DFT-r2SCAN gives Ti2GaGe3 in Amm2, no. 38 a V/N of 15.9 Å^3/atom. DFT-r2SCAN predicts that La4Y2PSb5 in P-1, no. 2 has a V/N of 32.2 Å^3/atom.